Within r²SCAN, ZrNi4Ag [F-43m] (+2.4% biaxial strain in the (001) plane, other dimensions held) is found to have a resistivity ρ at 300 K of 14.2 micro-ohm cm.

Cu2Ag3 [Immm] was studied in PBEsol, where its heat of formation equals 0.09 eV/atom.

BrCl [Cmcm] was studied in PET-OMAD-S+D3(BJ) (machine-learned potential), where its volume equals 26.7 Å^3/atom.

HfFeIrGa [F-43m] was studied in HSE06 (remark: without LO-TO splitting), where its maximum zone-center phonon frequency (no LO-TO splitting) equals 245 cm^-1.

Within LDA, Al2InRe [I4/mmm] is found to have a DOS within ~0.2 eV of E_F of 0.469 states/eV per atom and a mean Fermi speed of 3.723 10⁵ m/s.

B5N4As [I-4] was studied in PBEsol, where its volume equals 7.2 Å^3/atom.

Within PBEsol, InNi3Si2 [P6/mmm] is found to have a lowest ω_opt(Γ) (< 0 if imaginary) of 61.22 cm^-1, a basal-plane resistivity due to electron-phonon scattering at room temperature of 25.91 micro-ohm cm, a phonon-induced electrical resistivity in the c direction at room temperature of 8.915 micro-ohm cm, an electron-phonon interaction constant lambda of 0.330 and an electronic mean free path ℓ at room temperature of 9.976 nm.

Within M06-HF, Hg4Zn2TeSe5 [Cm] is found to have a theoretical bandgap energy of 5.64 eV.

Within PET-OMAD-S (machine-learned potential), SnC3Si6 [Cm] is found to have an isotropic shear modulus μ (Hill approximation) of 72.94 GPa, a polycrystalline Young's modulus (Hill) of 183.2 GPa, a highest Gamma-point phonon wavenumber of the calculated cell of 878.4 cm^-1, a VRH Poisson's ratio of 0.256, a polycrystalline longitudinal sound velocity of 7.875 km/s and a polycrystalline transverse sound velocity of 4.511 km/s.

Within r²SCAN, LuBa2PO6 [Fm-3m] is found to have a volumetric mass density of 7.590 g/cc, a ⟨d_NN⟩ of 2.017 Å, a lattice parameter along the a axis of 7.961 Å and a ⟨d_NN⟩ (P site, 6-fold coordination) of 1.756 Å.

Within PBEsol, AuMoZr2 [Fm-3m] (+3% biaxial strain in the (001) plane, other dimensions held) is found to have a DOS within ~0.2 eV of E_F of 0.822 states/eV per atom, a mean Fermi speed of 3.881 10⁵ m/s, an energy difference ΔE with respect to the unstrained lattice of 34.03 meV atom⁻¹ and an average in-plane stress (tensile positive) of 9.147 GPa.

Sc3SbSe2Te4 [R3m] was studied in SevenNet-l3i5+D3(BJ) (machine-learned potential) (remark: without LO-TO splitting), where its maximum zone-center phonon frequency (no LO-TO splitting) equals 255 cm^-1.

Within evGW@r2SCAN, SnZnCu2S3Se [P1] (+2% uniaxial strain along [010], other dimensions held) is found to have a theoretical minimum direct band gap of 0.533 eV.

Within rev-vdW-DF2, TeSe2 [C2] is found to have a volume of 27.9 Å^3/atom.

Cu2Sn2As3Sb [C2] was studied in r²SCAN, where its heat of formation equals -0.02 eV/atom.

Within r²SCAN, Mo4W5 [I4/mmm] (-1% biaxial strain in the (100) plane) (remark: without LO-TO splitting) is found to have a maximum zone-center phonon frequency (no LO-TO splitting) of 262 cm^-1.

Co3YB2 [P6/mmm] was studied in WC, where its DOS within ~0.2 eV of E_F equals 0.561 states/eV per atom.

Within r²SCAN, InNi2Ag [P63/mmc] (on the lattice of MgNi2In) (remark: doubtful: the average over energy may be far from the value at the Fermi level itself, and can even change the other way) is found to have a DOS within ~0.2 eV of E_F of 0.617 states/eV per atom.

Li2SiSe2S [Cc] was studied in r²SCAN (remark: doubtful), where its hole effective mass (harmonic mean over directions) equals 2.082 m_0.

InCu4Y [F-43m] was studied in revTPSS (remark: doubtful: it includes the strain energy of another functional's geometry), where its heat of formation equals -0.30 eV/atom.

In3Ni2Co [P4/mmm] was studied in HSE06, where its DOS within ~0.2 eV of E_F equals 0.237 states/eV per atom, its spin polarization P close to the Fermi level equals 2.43 % and its maximum local spin moment equals 1.735 Bohr magnetons.

Within LAK, ZrScP2 [R-3m] is found to have a heat of formation of -1.53 eV/atom.

CuSe [Pmmn] (on the lattice of CuTe) was studied in LAK, where its theoretical bandgap energy equals 0.00 eV.

Hg3CdSe2Te2 [Cmm2] (on the lattice of MgHg3Se2Te2) was studied in HSE06, where its theoretical minimum direct band gap equals 0.198 eV.

Be2Ge2PAs3 [C2] was studied in PBEsol+D3(BJ), where its heat of formation equals -0.16 eV/atom.

phi-In2Ag [I4/mcm] (at 2 GPa) was studied in PBEsol, where its DOS within ~0.2 eV of E_F equals 0.383 states/eV per atom.

Ta2NiPdAl2 [C2/m] was studied in r²SCAN, where its DOS within ~0.2 eV of E_F equals 0.720 states/eV per atom.

Within HSE06, W2ZnMo3V6 [Immm] is found to have a volume of 14.1 Å^3/atom.

Zn3CdSSe3 [P3m1] was studied in PBEsol, where its theoretical minimum direct band gap equals 0.792 eV.

Within PBEsol, InAl3AsSb3 [Amm2] is found to have a lowest ω_opt(Γ) (< 0 if imaginary) of 42.75 cm^-1, an average κ_L at room temperature of 17.46 W m⁻¹ K⁻¹ and an average lattice thermal conductivity of the isotopically pure crystal at room temperature of 17.63 W m⁻¹ K⁻¹.

W2CoIr3 [R-3m] was studied in r²SCAN (remark: not the ground state; doubtful), where its volume equals 14.5 Å^3/atom.

Within PBEsol, RuTiGe [P-6m2] is found to have a lowest ω_opt(Γ) (< 0 if imaginary) of 29.46 cm^-1.